First-principles data

formula, symmetry, case, functional, remark, result
rhombohedral YAsO₃, R3m, -, MACE-MPA-0 (machine-learned potential), -, average volume per atom 18 Å³ per atom
MgY2SnO6, R-3, -, r2SCAN, -, CBM effective mass 0.45 mₑ
hexagonal LaInO₃, P6₃/mmc, -1.2% biaxial strain parallel to (0001), HSE06, -, ε⊥ (normal to the (0001) plane) 1.459 %
monoclinic N₂SeS₂O₂, C2/c, 2 GPa, r2SCAN+D3(BJ), -, average volume per atom 16 Å³ per atom
hexagonal Ag₅In, P6̄2m, -, r2SCAN+rVV10, -, electronic density of states near the Fermi level (within about 0.2 eV) 0.258 states/eV per atom
trigonal ZrSn₂S₃Se₃, P3m1, -, LDA, -, calculated minimum direct band gap 1.053 eV
Ge3C, P63mc, -, HSE06, -, electronic density of states near the Fermi level (within about 0.2 eV) 0.093 states/eV per atom; Hill-averaged shear modulus GH 68.47 GPa; modulus of elasticity (Hill average) 167.7 GPa; elastic tensor component C11 182.1 GPa; elastic tensor component C12 60.26 GPa; elastic tensor component C13 41.04 GPa
monoclinic BaSrMgB₂S₆, Cm, -1% biaxial strain parallel to (100), HSE06, -, calculated minimum direct band gap 2.640 eV
tetragonal LaTiIr₂Ga, I4̄m2, -, optB86b-vdW, -, average volume per atom 19 Å³ per atom
LiCdP, R-3m, -, PET-OMAD-S+D3(BJ) (machine-learned potential), -, lowest ω_opt(Γ) (< 0 if imaginary) 59.35 cm-1; average lattice thermal conductivity at room temperature 3.963 W/(m K); in-plane (⊥ c) lattice thermal conductivity at room temperature 4.606 W/(m K); lattice thermal conductivity κL along c at room temperature 2.678 W/(m K); isotropic average of the lattice thermal conductivity tensor at room temperature in the absence of isotopic disorder 4.037 W/(m K)
tetragonal YTi₂N₃, I4/mmm, 6 GPa, PBEsol+DMFT, -, long-time d-shell moment in the paramagnet (maximum over sites) 0.122 Bohr magnetons; maximum equal-time d-shell moment 1.417 Bohr magnetons; QP mass enhancement 1.202
L12 Ti3Al, Pm-3m, -, PBEsol, without LO-TO splitting, maximum zone-center phonon frequency (no LO-TO splitting) 303 cm-1
tetragonal MgGa₂Se₄, P4̄2m, -, TM, -, formation energy per atom -0.8 eV per atom
monoclinic Sc₆Lu₂InS₃, C2/m, -, LDA, doubtful: it includes the strain energy of another functional's geometry, formation energy per atom -1.1 eV per atom
MgCd2Zn3Se6, P3m1, on the lattice of MgCd2Zn3S6, HSE06, -, calculated E_gap 2.2 eV
monoclinic Cd₃SbBr₂Cl, Pm, -, SCAN, doubtful: it includes the strain energy of another functional's geometry, ΔE_mix vs. Pm Cd₃SbBr₃ and Pm Cd₃SbCl₃ 0.256 meV atom⁻¹
monoclinic CsLiMgTe₂, C2/m, -, HSE06, -, calculated minimum direct band gap 3.105 eV
Cd2ZnSeTe2, Cmc21, -, Stillinger-Weber (force field), -, bulk modulus K 53 GPa
omega-phase Zr, -, -, HSE06, -, electronic density of states near the Fermi level (within about 0.2 eV) 0.682 states/eV per atom; avg. Fermi velocity vF 3.509 10⁵ m/s
GeSi3, P-6m2, -, PET-OMAD-S (machine-learned potential), -, Hill-averaged shear modulus GH 47.68 GPa; modulus of elasticity (Hill average) 119.9 GPa; elastic tensor component C11 149.2 GPa; elastic tensor component C12 55.07 GPa; elastic tensor component C13 38.28 GPa; elastic tensor component C33 180.6 GPa
cubic AuNiIn, F4̄3m, -, PET-OMat-S (machine-learned potential), -, elastic tensor component C11 80.15 GPa; elastic tensor component C12 99.83 GPa; elastic tensor component C44 -13.84 GPa
orthorhombic CsRbNiO₂, Cmcm, -, HSE06, -, average volume per atom 25 Å³ per atom
LiLuNiSn, F-43m, +1% biaxial strain in the (001) plane, PBEsol, -, calculated E_gap 0.4 eV
tetragonal Cu₂SnSiP₄, I4̄, -, PBEsol, -, bulk modulus K 92 GPa
YSc2Pd3, P4/mmm, -, rev-vdW-DF2, -, formation energy per atom -0.9 eV per atom
RuGe2, C2/m, at 10 GPa, r2SCAN, -, average volume per atom 15 Å³ per atom
As4Se4IBr3, Cm, -, rVV10, -, CBM effective mass 0.21 mₑ
ZrRhCuSi2, I-4m2, -, BEEF-vdW, -, formation energy per atom -0.7 eV per atom
monoclinic In₂S₃, C2/m, -, r2SCAN, -, shortest S–neighbor distance in the first coordination shell 2.568 angstrom; maximum first-shell S–neighbour separation r_max 2.788 angstrom
AlAs, -, shear strain of +1.2% between the [001] and [110] directions, PBEsol, -, elastic strain energy 0.530 meV atom⁻¹; shearing stress 0.617 GPa
monoclinic SnO₂, C2/m, -, r2SCAN, -, average distance between Sn and its 6 nearest neighbours 2.072 angstrom
orthorhombic CsRbLi₄BiSb, Pmm2, 2 GPa, HSE06, -, calculated minimum direct band gap 1.238 eV